Computed values

one N2 molecule on free-standing graphene with a divacancy by r²SCAN+rVV10 (remark: bonds of the sheet break open; the gas bonds to the opening on its way, and may stay there; the molecule splits and forms again on the way; the molecule can also react with the sheet) → zero-point vibrational energy (ZPVE) correction at the penetration transition state, referenced to the free gas 0.031 eV